Computed values

Formula & Case & Functional & Remark & XPS binding-energy shift of O 1s from the same atom's defect-free value [eV] \\
\hline
non-crystalline HfO$_2$ layer over a non-crystalline InGaZnO$_4$ underlayer & O atom (bonded to 2 Ga at 1.86 to 1.89 Å, 1 Hf at 2.26 Å and 1 In at 2.34 Å; 3.3 Å from the defect's centre; 2.0 Å into the amorphous InGaZnO4 from the interface) at interstitial H (charge +1; 0.4 Å into the amorphous HfO2 from the interface) in a stack & HSE06 ΔSCF & atoms' shifts narrowly missed their lab check; one small model of the interface; includes a wider rearrangement of the stack & 0.67 \\